## ordered In$_{0.125}$Ga$_{0.875}$ (#139)
LDA results
remark: doubtful: it includes the strain energy of another functional's geometry
ΔH$_{mix}$ from the I4/mmm end members In and Ga: 25.03 meV per atom